| crystal | system | functional | remark | ¹⁷O quadrupolar coupling constant C_Q [MHz] |
|---|---|---|---|---|
| reduced-density amorphous InGaZnO4 (ρ = 5.24 g cm⁻³) | O atom (bonded to 1 In and 2 Zn; to 1 In, 1 Ga and 1 Zn without the defect; 2.51 Å from the defect) at an O vacancy (charge +2; the missing O was bonded to 1 In and 3 Zn; nearest metals In at 2.2 Å, Zn at 2.3 Å, Zn at 2.4 Å, Zn at 2.5 Å and Ga at 3.6 Å) | HSE06 on r²SCAN geometries | such values missed their lab check; a learned potential made the glass; includes a lasting rearrangement of the glass | 6.72 |